orthorhombic ScSbGa2O6 (No. 27); DFT (PBEsol) (remark: doubtful: the cell and its end members may not have kept one structure); energy of mixing from ScGaO3 and SbGaO3 in the Pcca structure 20.58 meV/atom